Calculated properties

Ge6Si25P in P1
functional: PBEsol
calculated maximum gap around the Fermi energy: 0.233 eV
calculated HOMO-LUMO gap: 0.000 eV

GeSi14Sn in No. 111, Al_Si (site 1 of 5), on 1 of 28 sublattice sites
functional: LDA
remark: doubtful: it includes the strain energy of another functional's geometry
ΔE_sub: 0.7 eV

TiCrN2 in P4/mmm, (110) surface, 8.3 Å film
functional: PBE
work function: 3.2 eV

Ge3Sb2Se6 in No. 160, Si_Sb (site 2 of 2), Si doping level: 16.7%
functional: optB88-vdW
density of states within about 0.4 eV of the Fermi energy: 0.147 states/eV per atom

InN6Sc5(100) slab in No. 12, 9.6-Å-thick slab
functional: PBEsol
ionization potential (IP): 3.5 eV

NbRu2Ti in No. 123
functional: PBE
density of states within about 0.4 eV of the Fermi energy: 0.821 states/eV per atom

GeN8Si3Sn2 in No. 6, V_Si^× (site 2 of 3), supercell of 28 atoms
functional: PBE
total spin magnetic moment of the cell: 4 μB
largest single-site spin moment (m_max): 0.589 μB

LaThIr6B4 in P6/mmm
functional: PBEsol
elastic constant C33: 288.4 GPa
elastic constant C44: 123.4 GPa
Γ-point frequency of the computational cell's topmost phonon branch: 691.2 cm-1
Poisson's ratio (Voigt–Reuss–Hill average): 0.304
speed of sound (longitudinal, polycrystalline): 5.142 km/s
S-wave velocity of the polycrystalline material: 2.729 km/s

zinc oxide in No. 139, Fe_Zn, 25% Fe-doped, under -0.8% (001) epitaxial strain
functional: r2SCAN
total spin magnetic moment of the cell: 4.029 μB
largest single-site spin moment (m_max): 3.573 μB

GeSeSn4Te4 in No. 8, Ge_Te^× (site 3 of 4), 30 atoms per supercell, pure elements as reference
functional: PBE
remark: doubtful: it includes the strain energy of another functional's geometry
E_f: 1.1 eV

Na3Sc3Ag6As4P2 in P321, neutral P vacancy, 36-atom cell
functional: HSE06
remark: doubtful
total spin magnetic moment of the cell: 0.000 μB
largest single-site spin moment (m_max): 0.000 μB

marcasite-type ruthenium ditelluride
functional: HSEsol
calculated energy band gap: 1.0 eV
measured: RuTe2 (phase not stated): band gap 0.25 eV

AlAsInSb in No. 156, V_Al^× (next to 4 As), 36 atoms per supercell, pure elements as reference
functional: PBEsol
remark: doubtful
E_f: 3.2 eV

Cd3O4Zn in No. 221
functional: MACE-MPA-0 (machine-learned potential)
polycrystalline shear modulus in the Voigt-Reuss-Hill approximation: 47.41 GPa
isotropic Young's modulus in the Voigt–Reuss–Hill (VRH) scheme: 126.9 GPa
Poisson's ratio (Voigt–Reuss–Hill average): 0.339
speed of sound (longitudinal, polycrystalline): 5.078 km/s
S-wave velocity of the polycrystalline material: 2.508 km/s
Debye temperature (elastic): 357.9 K

HfN2Zr in No. 123
functional: r2SCAN
density of states within about 0.2 eV of the Fermi energy: 0.299 states/eV per atom
⟨v_F⟩: 10.54 10⁵ m/s

NbSe2TaTe2 in No. 187
functional: LDA
remark: doubtful
density of states within about 0.4 eV of the Fermi energy: 0.803 states/eV per atom

Sn6Ge3Si5 in Cm, Sb substituting for Sn (site 2 of 6), 8.33% Sb
functional: PBE
density of states within about 0.4 eV of the Fermi energy: 0.158 states/eV per atom

BrClN2Ti2 in No. 160, nanosheet, 1-layer-thick film
functional: PET-OMat-S+D3(BJ) (machine-learned potential)
cleaving energy: 0.3 J/m^2

GaInSb2(11-20) slab in No. 156, 6.8-Å-thick slab
functional: PBEsol+D3
electron affinity χ: 4.3 eV

rock-salt gallium nitride(001) slab, 6.4-Å-thick slab
functional: WC
surface formation energy: 1.1 J/m^2

FeCo4 in Immm, (001) surface, 12.6 Å film
functional: PBE
work function: 4.5 eV

Ge3N8Si3 in No. 174, V_Si^×, supercell of 28 atoms
functional: PBE
remark: doubtful: the moment doesn't fit the electron count, so bands are partly filled on this k-mesh
total spin magnetic moment of the cell: 2.496 μB
largest single-site spin moment (m_max): 0.642 μB

AlGa2InO6 in No. 146, Cd_In, on 1 of 4 sublattice sites
functional: PBE
total spin magnetic moment of the cell: 1 μB
largest single-site spin moment (m_max): 0.109 μB

AlAs5In6P2 in No. 8
functional: r2SCAN
remark: doubtful: it includes the strain energy of another functional's geometry
ΔH_f: -0.4 eV/atom